DFT-r2SCAN gives AgNi3Al4 (Cmmm) a DOS near E_F (about ±0.2 eV) of 0.314 states/eV per atom.
DFT-PBEsol predicts that TaNbSi2C4 (P3m1) ((10-10) in-plane biaxial strain of -4.5%) (remark: doubtful) has a DOS near E_F (about ±0.2 eV) of 0.314 states/eV per atom.